With HSE06, we obtain for a Bi dopant on a Se site (BiSe) in gamma-InSe [R3m] (Wyckoff 3a site, 3-fold coordinated by In, mean neighbour distance 2.65 Å) a shortest Bi–In bond length, q = 0 of 2.82 Å, an off-center displacement of Bi (charge state 0) of 0.41 Å, a shortest Bi–In bond length, q = -1 of 2.81 Å and an off-center displacement of Bi (charge state -1) of 0.49 Å.